Computed values

crystal & symmetry & theory & remark & relative energy vs. P63/mmc ordering [meV per atom] \\
\hline
ordered Na0.5Li0.5S & P3m1 & PBEsol & - & 17.42 \\
LiNbO2 & P-3m1 & r2SCAN & doubtful: it includes the strain energy of another functional's geometry & 524.1 \\
CrWN2 & P-3m1 & WC & doubtful: it includes the strain energy of another functional's geometry & 42.23 \\